First-principles data

Calculations on AlRu2Ta (P4/mmm) with PBE (remark: without LO-TO splitting) yield a maximum zone-center phonon frequency (no LO-TO splitting) of 352 cm^-1. Calculations on AlGaLa2O6 (R-3) with LDA (remark: without LO-TO splitting) yield a maximum zone-center phonon frequency (no LO-TO splitting) of 756 cm^-1. With PBEsol, we obtain for AuCuSn2 (P-6m2) (remark: without LO-TO splitting) a maximum zone-center phonon frequency (no LO-TO splitting) of 229 cm^-1. Calculations on ordered CdS0.8Te0.2 (R3m) with PBEsol (remark: without LO-TO splitting) yield a maximum zone-center phonon frequency (no LO-TO splitting) of 292 cm^-1.